First-principles data

alpha-quartz silica, silicon-site vacancy complexed with oxygen-site fluorine, charge -2, spin 1/2, about C1 symmetry, nucleus: F with 1 Si at 1.57 Å, part of the defect, 2.68 Å from the atom with the most spin
functional: PBEsol on HSE06 geometries
remark: HSE06, which gave the structure, may spread the hole too far; in a test radical the isotropic part was over 25% off the all-electron value
¹⁹F isotropic hyperfine interaction A_iso: -10.2 MHz
¹⁹F dipolar hyperfine coupling T (A∥ = A_iso + 2T): 2.30 MHz